First-principles data

Task: estimate the r2SCAN meta-GGA result for NbTi₃N₄ [Pmmm] (fixed HfTi₃N₄ cell).
Answer: density of states within about 0.2 eV of the Fermi level 0.417 states/eV per atom

Task: estimate the HSE06 hybrid DFT result for FeIr7 [Fm-3m] (at 10 GPa) (remark: not the ground state).
Answer: computed band gap 0.0 eV

Q: What does MACE-MPA-0 (machine-learned potential) give for Ru₂AlSi₂ [P3̄m1]?
A: The energy of formation is -0.5 eV/atom.

Q: What does r2SCAN meta-GGA give for CsNa₂RhCl₆ [R3̄]?
A: The density is 2.651 g/cm³, the mean distance to the nearest neighbour is 2.555 Å, the lattice constant a is 6.672 Å, the lattice constant c is 24.10 Å and the mean distance from the Na site to its 6 nearest neighbours is 2.769 Å.

Task: estimate the DFT (PBEsol) result for GaPOS₃ [P1].
Answer: lowest optical phonon at the zone centre (negative if imaginary) 88.46 cm⁻¹, mean electronic relative permittivity 4.961 and long-wavelength refractive index (mean over directions) 2.227

Task: estimate the r2SCAN meta-GGA result for K₂TiRuO₆ [Fm3̄m].
Answer: volume 12 Å³/atom

Q: What does r2SCAN meta-GGA give for SrCaGe₂Se₄ [P2/m] (+1.2% isotropic strain within the (001) plane)?
A: The longest distance from Ca to its first shell of neighbours is 3.002 Å and the strain normal to the (001) plane is -1.034 %.

Task: estimate the r2SCAN+rVV10 result for MnCo₂AgN [P4/mmm].
Answer: volume 12 Å³/atom

Task: estimate the HSE03 result for BaNi [P6₃/mmc] (remark: doubtful).
Answer: mean Fermi velocity 3.881 10⁵ m/s

Task: estimate the r2SCAN meta-GGA result for Hg₆STe₅ [C222].
Answer: lowest optical phonon at the zone centre (negative if imaginary) 13.09 cm⁻¹

Q: What does HSE06 hybrid DFT give for Y₂PtAu [P4/mmm]?
A: The bulk modulus is 102 GPa.

Q: What does DFT (PBEsol) give for Ca₂ScTaO₆ [Fm3̄m] (remark: doubtful)?
A: The hole mass (harmonic mean over directions) is 1.250 m_e.

Task: estimate the r2SCAN meta-GGA result for W₂Cu₃Zn [P4/mmm].
Answer: phonon-limited resistivity at 300 K 13 μΩ cm

Q: What does MACE-MPA-0 (machine-learned potential) give for BaSrCa₂Bi₂O [I4mm]?
A: The shear modulus (Hill average) is 26.54 GPa, the Young's modulus (Hill average) is 64.89 GPa, the elastic constant C11 is 70.83 GPa, the elastic constant C12 is 29.17 GPa, the elastic constant C13 is 19.75 GPa and the elastic constant C33 is 71.77 GPa.

Q: What does r2SCAN meta-GGA give for GaTiO [P4/nmm]?
A: The density of states within about 0.2 eV of the Fermi level is 0.444 states/eV per atom.

Task: estimate the HSE06 hybrid DFT result for dolomite (CaMgC₂O₆) (+1% uniaxial strain parallel to [0001]).
Answer: computed band gap 7.2 eV